DFT results

compound, symmetry, method, energy of formation [eV per atom]
orthorhombic distrontium germanide, Pnma, r²SCAN, -0.65
LiPdCrO4, Imma, r2SCAN+U, -1.68
Lu2MoO6, P321, r2SCAN+U, -3.10
In4Al3Si3O12Br, P-43n, r2SCAN+rVV10, -2.45